Simulation summary

amorphous HfO$_2$ surface with 6.7 OH groups per nm² after bis(tert-butylimido)bis(dimethylamido)molybdenum reacts with O-H* to form O-Mo(NtBu)2(NMe2)* and release dimethylamine, reaction Mo(NtBu)2(NMe2)* + H2 → MoH(NtBu)(NHtBu)(NMe2)*, 2.39 nm² slab cell, gas phase at 10 Pa / transition-state theory on r2SCAN+rVV10 (remark: not checked against measurements; one patch of a glass that a learned potential made; other bonds change too; the reference surface relaxed to a lower form; with estimated vibrations) / activation energy of the reaction from the adsorbed state, from the local Arrhenius slope at 250 °C: 1.27 eV / log₁₀ of the Arrhenius prefactor for the surface reaction starting from the adsorbed state, in s⁻¹, at 250 °C: 10.2 / lg(k/s⁻¹) for the reaction starting from the adsorbed state, 250 °C: -2.0 / log10 of the backward rate constant (s⁻¹) at 250 °C: 2.7 / base-10 logarithm of the per-site forward rate in s⁻¹ at 250 °C, assuming no reverse reaction: -9.7